First-principles data

compound  symmetry  system  theory  remark  result  experimental value
dialuminum trisulfide (Al2S3)  R-3c  -  GW (G₀W₀@r2SCAN)  -  computed energy gap 3.86 eV  Al2S3 (P61): band gap = 4.1 eV
Sr2Cu3O5  Cmmm  (0 0 1) face  r2SCAN meta-GGA  -  surface energy 1.03 J/m^2  -
lutetium disilicate (Lu2Si2O7)  P43212  -  DD-r2SCANH with spin-orbit coupling  -  smallest vertical gap relative to the band gap Eg, both from DD-r2SCANH 0.12 eV  -
NbPdGe  Pnma  (1 1 1) face  r2SCAN meta-GGA  -  surface energy 1.84 J/m^2  -
CaScBi  I4/mmm  -  revTPSS  the magnetic order is undecided  net magnetic moment μ 0.22 μB/atom  -
Ca12Be17O29  F-43m  (110) surface  r2SCAN meta-GGA  -  surface energy 1.56 J/m^2  -
Ag2GaAlTe4  I-4  -  r2SCAN+rVV10  -  density ρ 5.66 g/cm^3; E_compound − E_competing phases 1 meV per atom; E_coh per atom 3.24 eV per atom  -
PSe  P21/c  temperature: 300, carriers: electrons, doping: 19  r2SCAN meta-GGA  -  AMSET peak σS² along the most favourable axis divided by σS² along the least favourable axis at equal n-type doping and 300 K 6.5; peak dimensionless figure of merit for electron carriers at 300 K with an assumed phonon thermal conductivity κph 0.31; deformation potential constant E1 for electrons 0.9 eV; electronic relative permittivity εel provided to AMSET 6.2  -
Li2InAlTe4  C2  (1 0 2) face  r2SCAN+rVV10  -  surface energy 0.48 J/m^2  -
scheelite lithium yttrium tetrafluoride  -  -  HSE06 hybrid DFT  -  E_form -3.94 eV per atom  -
Mg2GeSiN4  Pmn21  -  a calculation of effective masses (r2SCAN on HSE06's structure, without spin-orbit coupling)  -  splitting between the spin-up and spin-down conduction band minima 0.00 eV; energy separation to the next conduction band at the CBM 1.83 eV; minimum splitting between the top two valence bands near the VBM 0.15 eV; mh* along the lightest direction 0.61 m₀; absolute VBM offset between spin channels 0.00 eV; energy separation to the next band at the valence band maximum 0.23 eV  -
rhombohedral tetraaluminium tricarbide  -  -  the study of doping limits (r2SCAN, against HSE06's band edges)  -  n-type Fermi-level limit below EC -0.16 eV; p-type pinning level E_pin − E_VBM 0.10 eV  -
Rh2BiSb  P-6m2  -  DFT (PBEsol)  -  bulk elastic modulus 146 GPa  -
Li4PdSn  P3m1  -  r2SCAN meta-GGA  -  mean atomic volume 16.5 Å³ per atom  -
HfSnO4  P2/c  ion: Cu, by: interstitial, directions: 1  HSE06 (on a learned potential's structures, which DFT didn't relax again where its forces were small, with any size correction from that potential's own relaxations, and in HSE06's lattice)  -  lowest barrier to long-range interstitial Cu migration with the HSE06 hybrid functional 0.378 eV  -
MgInBr3  Pnma  -  a fit to the RPA's screening (on r2SCAN's bands)  -  inverse screening length 1.17 Å⁻¹  -
silicon(IV) selenide (SiSe2)  Fdd2  (1 1 1) face  HSE06, as a correction to r2SCAN+rVV10  from the mean of two faces 0.5 eV apart  HSE06 ionisation potential (IP) 6.39 eV; HSE06 electron affinity 3.26 eV  -
tetragonal Ruddlesden-Popper Sr3Hf2O7  I4/mmm  -  a search for surface states (r2SCAN)  -  computed surface electronic gap from a semilocal exchange-correlation functional 3.85 eV  -
Cu3FeS4  P3m1  -  r2SCAN meta-GGA  -  shear modulus G 27 GPa; Young's modulus of elasticity 74 GPa  -
Sr2CaP4  Fdd2  -  HSE06 hybrid DFT  -  computed direct band gap 1.63 eV; computed band gap including spin-orbit coupling 1.53 eV  -
Cs2P3  Fmmm  -  r2SCAN+rVV10  -  net magnetic moment μ 0.00 μB/atom  -
Ti5Co6Al  Immm  -  r2SCAN meta-GGA  -  E_form -0.47 eV per atom  -
BiMg2O4  P2221  (1 1 0) face  r2SCAN meta-GGA  -  surface energy 0.65 J/m^2  -
Y12Ni6Bi  Im-3  (100) surface  RPBE  on (100), next to Ni and Y  DFT-RPBE N2 dissociation barrier relative to the adsorbed molecule 0.67 eV  -